Within DFT-r2SCAN, PtNi2Cu3Al6 in P4mm is found to have a mean density of states in a window of roughly ±0.4 eV centred on EF of 0.245 states/eV per atom.
Within DFT-PBEsol, a Nb-for-Ti substitution (site 1 of 3) in Al₈TaTi₃ in Amm2, no. 38 (1/9 substitution) is found to have a mean density of states in a window of roughly ±0.4 eV centred on EF of 0.440 states/eV per atom.